DFT results

vapor-phase ligand redistribution TiBr4 + Al(N(CH3)2)3 → Ti(N(CH3)2)Br3 + Al(N(CH3)2)2Br by ωB97X-D3(BJ) → bond length r(Ti–Br) (reactant 1, reacting bond) 2.30 Å, Mayer's bond order for the reacting titanium-bromine bond in the first-listed reactant 1.24, q(Ti) (Hirshfeld, reactant 1) 0.30 e, length of the reacting Al–N bond in the second reactant 1.78 Å, Al-N Mayer BO (reacting bond, reactant 2) 1.11, Hirshfeld (stockholder) charge of aluminum in the second reactant 0.58 e
the gas-phase ligand exchange TiBr4 + SiH2Cl2 → TiBr3Cl + SiH2BrCl by ωB97X-D3(BJ) → bond length r(Ti–Br) (reactant 1, reacting bond) 2.30 Å, Mayer's bond order for the reacting titanium-bromine bond in the first-listed reactant 1.24, q(Ti) (Hirshfeld, reactant 1) 0.30 e, length of the reacting Si–Cl bond in the second reactant 2.04 Å, Si-Cl Mayer BO (reacting bond, reactant 2) 1.18, Hirshfeld (stockholder) charge of silicon in the second reactant 0.35 e